Computed values

Compound; Space group; Method; Bulk modulus [GPa]
Fe2Te; P-3m1; DFT (LDA); 68
Sc6O5; C2/m; MACE-MPA-0 (machine-learned potential); 169